Computed values

At the rVV10 level, GaBSb2 (P-6m2) shows an average volume per atom of 29 Å^3/atom.